First-principles data

1. hexagonal Mg3Ir2Sc3 [#189]: MACE-MPA-0 (machine-learned potential) atomic volume 19.7 Å³ per atom
2. TiMnO3 [R3c], -2.4% biaxial strain in the (0001) plane, other dimensions held: r²SCAN (remark: doubtful) elastic strain energy 19.21 meV per atom
3. tetragonal Ru2PO5 [#141], in the unit cell of Fe2PO5: r²SCAN (remark: doubtful) optical reflectance for 589 nm light 22.40 %, refractive index at a wavelength of 589 nm 2.640
4. trigonal Ga8Mn3Hf [#156], under an applied pressure of 6 GPa: BLYP net spin moment 0.80 μB/atom
5. monoclinic PbSn3O8 [#6], (001) in-plane biaxial strain of +2%, no out-of-plane cell relaxation: SCAN+rVV10 median of the energy distribution of optical transitions 6.461 eV
6. KGdTe4 [P4/nbm]: r²SCAN E_form -1.10 eV/atom
7. monoclinic Cu6Ni [#12]: EAM (force field) (remark: without LO-TO splitting) top zone-centre optical mode 281 cm-1
8. orthorhombic Cu3Y3CdMg2 [#38], biaxially strained by -0.75% in the (001) plane: r2SCAN+D3(BJ)-ATM electronic density of states near the Fermi level (within about 0.2 eV) 0.740 states/eV per atom, elastic strain energy 0.877 meV per atom, average of the two in-plane principal stresses (tension taken as positive) -0.851 GPa
9. tetragonal ScSF [#129]: r²SCAN G_H 64.34 GPa, E_Hill 165.3 GPa, c11 205.6 GPa, c12 97.53 GPa, c13 83.84 GPa
10. tetragonal TaW2SiMo2 [#139]: HSEsol computed band gap 0.00 eV
11. rhombohedral zinc metagermanate [#155]: AM05 computed band gap 1.74 eV
12. orthorhombic PdNa2Se2 [#36]: r²SCAN E_form -0.96 eV/atom